Computed values

Compound	System	Functional	Remark	E_rel of the parent crystal (reference: bulk monoclinic P21/c) [meV per cation]
free-standing (100) slab of polar orthorhombic (Pca21) HfO₂ with 6 cation layers	polar c direction, relaxed lateral lattice parameters, as-cut area basis, both faces bare	r2SCAN on r2SCAN+rVV10 geometries	not checked against measurements	61.7